DFT results

HgGaCl4 (P-1, #2)
functional: r2SCAN+rVV10
effective mass of holes at an angle of 22° to [10−1]: 1.2 m0
[101] hole mass: 2.6 m0
hole effective mass mh* at 2° from the b* axis: 9.3 m0

Re3Se4Cl (P-1, #2)
functional: r2SCAN+rVV10
effective mass of holes at an angle of 22° to [1−1−1]: 0.59 m0
[101] hole mass: 1.2 m0
hole effective mass mh* at 24° from the b* axis: 1.9 m0